- CuSnSrSe3 in P2_1/m, #11: DFT (r2SCAN) average nearest-neighbor distance at the 10-coordinate Sr site 3.300 angstrom